DFT results

Crystal & Space group & Method & Volume by the RPA [Å³ per atom] \\
\hline
cubic InCu4Mg & F-43m & the RPA on the volume (on r2SCAN's orbitals) & 14.50 \\
HfTiN2 & R-3m & the RPA on the volume (on r2SCAN's orbitals) & 10.60 \\